DFT results

With RPBE, we obtain for H diffusion along the Σ3(112)[1-10] symmetric tilt GB in fcc Al (remark: the same calculation in r2SCAN missed its lab check) a segregation energy from its most stable site in bulk Al (negative if bound) of -0.25 eV.